crystal & case & method & remark & result \\
\hline
Cu(CH$_3$C(CH$_2$)CH$_3$)* ⟶ Cu* + CH$_3$C(CH$_2$)CH$_3$* over the mixed Al/Cu termination of θ-phase CuAl$_2$(101) & - & harmonic transition-state theory on RPBE//rev-vdW-DF2 & - & log10(k$_f$/s⁻¹) at 200 °C 5.4; log10(k$_f$/s⁻¹) at 300 °C 6.6; log10(k$_f$/s⁻¹) at 400 °C 7.4; base-10 logarithm of the per-site reverse rate constant in s⁻¹ at 300 °C and unit coverages 6.8 \\
step H$_2$* + F* → HF* + H* on Ru(0001) with a preadsorbed F coverage of 11.8 nm⁻² & 1.02 nm² cell & harmonic transition-state theory on RPBE//rev-vdW-DF2 & - & log10 of the forward rate constant in s⁻¹ at 200 °C, per site at unit coverages -1.5; log10 of the forward rate constant in s⁻¹ at 300 °C, per site at unit coverages 0.4; log10 of the forward rate constant in s⁻¹ at 400 °C, per site at unit coverages 1.7 \\
reaction chd* → cyclo[CH2CHCHCHCHCH]* + H* on Rh(111) precovered with 11.9 H per nm² & 1.01 nm² cell, chd: 1,3-cyclohexadiene & harmonic transition-state theory on rev-vdW-DF2 & this method missed its lab check on clean surfaces' barriers; may be too fast, as any rise to the separated fragments isn't counted & log10(k$_f$/s⁻¹) at 200 °C 8.5; log10(k$_f$/s⁻¹) at 300 °C 9.3; log10(k$_f$/s⁻¹) at 400 °C 9.8 \\
CH$_3$CCHC(CH$_2$)O* → CH$_2$C(O)CHC* + CH$_3$* on Al-terminated Ni$_2$Al$_3$(10$\bar{1}$1) & - & harmonic transition-state theory on optB88-vdW//rev-vdW-DF2 & the same calculation in rev-vdW-DF2 missed its lab check on barriers & log10(k$_f$/s⁻¹) at 200 °C 3.8; log10(k$_f$/s⁻¹) at 300 °C 5.5; log10(k$_f$/s⁻¹) at 400 °C 6.7; base-10 logarithm of the per-site reverse rate constant in s⁻¹ at 300 °C and unit coverages -4.1 \\
reaction Ir(acac)(CO)2* → Ir(acac)(CO)* + CO* on Ir(111) precovered with 2.5 acac per nm² & 1.61 nm² cell, acac: acetylacetonate & harmonic transition-state theory on rev-vdW-DF2 & this method missed its lab check on clean surfaces' barriers; may be too fast, as any rise to the separated fragments isn't counted & log10(k$_f$/s⁻¹) at 200 °C 11.8; log10(k$_f$/s⁻¹) at 300 °C 12.1; log10(k$_f$/s⁻¹) at 400 °C 12.3; log10 of the unblocked reaction probability per gas-surface encounter at 300 °C (no blocking by the layer) 0.0 \\
AlH(CH$_3$)$_2$* dissociating to AlH(CH$_3$)* + CH$_3$* on Al/Ni-terminated NiAl(110) carrying 1.2 preadsorbed iPr-dad per square nanometre & 1.64 nm² cell, iPr-dad: 1,4-diisopropyl-1,4-diazabutadiene & harmonic transition-state theory on RPBE//rev-vdW-DF2 & - & log10(k$_f$/s⁻¹) at 200 °C 3.0; log10(k$_f$/s⁻¹) at 300 °C 4.6; log10(k$_f$/s⁻¹) at 400 °C 5.7; base-10 logarithm of the per-site reverse rate constant in s⁻¹ at 300 °C and unit coverages 10.8; log10 of the unblocked reaction probability per gas-surface encounter at 300 °C (no blocking by the layer) -6.6 \\
surface reaction H$_2$* + Cl* ⟶ HCl* + H* over mixed Al–Sc-terminated Al$_3$Sc(111) with 8.6 nm⁻² of preadsorbed Cl & 1.16 nm² cell & harmonic transition-state theory on rev-vdW-DF2 & this method missed its lab check on clean surfaces' barriers & log10 of the forward rate constant in s⁻¹ at 200 °C, per site at unit coverages -3.9; log10 of the forward rate constant in s⁻¹ at 300 °C, per site at unit coverages -1.6; log10 of the forward rate constant in s⁻¹ at 400 °C, per site at unit coverages 0.0; base-10 logarithm of the per-site reverse rate constant in s⁻¹ at 300 °C and unit coverages 7.7 \\
NH* → H* + N* on NH-precovered Mo(321) (14.4 NH/nm²) & 1.11 nm² cell & harmonic transition-state theory on r2SCAN+rVV10//rev-vdW-DF2 & the same calculation in rev-vdW-DF2 missed its lab check on clean surfaces' barriers; the layer rearranges into a higher form than its reference, and a lower one may exist; the search may have missed a lower arrangement of the layer & log10(k$_f$/s⁻¹) at 200 °C 3.8; log10(k$_f$/s⁻¹) at 300 °C 5.4; log10(k$_f$/s⁻¹) at 400 °C 6.5; base-10 logarithm of the per-site reverse rate constant in s⁻¹ at 300 °C and unit coverages 0.4 \\
the reaction Ti(N(CH3)2)2Cl2* → Ti(N(CH3)2)Cl2* + N(CH3)2* on Si-terminated C54-TiSi2(111) precovered with 7.3 CH3 per nm² & 1.36 nm² cell & harmonic transition-state theory on optB88-vdW//rev-vdW-DF2 & the same calculation in rev-vdW-DF2 missed its lab check on clean surfaces' barriers; the surface itself rearranges; the layer rearranges into a lower form than its reference; an adsorbed state may be short-lived; the layer has a lower arrangement that the search missed; counts from the reactant's rearranged layer; the top may be too high, as its layer is in a higher form than the reactant's; may include a further rebuilding of the surface; a lower path, on which other bonds change too, may exist; may be too fast, as any rise to the separated fragments isn't counted & log10(k$_f$/s⁻¹) at 200 °C -25.2; log10(k$_f$/s⁻¹) at 300 °C -19.2; log10(k$_f$/s⁻¹) at 400 °C -14.9 \\
the reaction Co(EtCp)2* → Co(cyclo[C(CHCH3)CHCHCHCH])(EtCp)* + H* on Si-terminated CoSi2(111) precovered with 2.0 (EtCp) per nm² & 1.49 nm² cell & harmonic transition-state theory on rev-vdW-DF2 & this method missed its lab check on clean surfaces' barriers; the layer rearranges into a higher form than its reference, and a lower one may exist; the search may have missed a lower arrangement of the layer; may be too fast, as any rise to the separated fragments isn't counted & log10(k$_f$/s⁻¹) at 200 °C -2.8; log10(k$_f$/s⁻¹) at 300 °C -0.1; log10(k$_f$/s⁻¹) at 400 °C 1.7; log10 of the unblocked reaction probability per gas-surface encounter at 300 °C (no blocking by the layer) -11.0 \\
CH$_2$OH* → CHOH* + H* step on Al-terminated D0₂₃-ZrAl$_3$(110) & - & harmonic transition-state theory on rev-vdW-DF2 & this method missed its lab check on barriers & log10(k$_f$/s⁻¹) at 200 °C -0.8; log10(k$_f$/s⁻¹) at 300 °C 1.5; log10(k$_f$/s⁻¹) at 400 °C 3.2; base-10 logarithm of the per-site reverse rate constant in s⁻¹ at 300 °C and unit coverages 6.4 \\
cleavage of Al(CH$_3$)$_3$Cl* into Al(CH$_3$)$_3$* and Cl* on Al/Cu-terminated η2-CuAl(001) (setting with b shortest and a longest) & - & harmonic transition-state theory on r2SCAN+rVV10//rev-vdW-DF2 & the same calculation in rev-vdW-DF2 missed its lab check on barriers; the saddle has no imaginary mode on a rigid slab; an earlier saddle may be higher & log10(k$_f$/s⁻¹) at 200 °C 10.9; log10(k$_f$/s⁻¹) at 300 °C 11.0; log10(k$_f$/s⁻¹) at 400 °C 11.1; base-10 logarithm of the per-site reverse rate constant in s⁻¹ at 300 °C and unit coverages 8.1 \\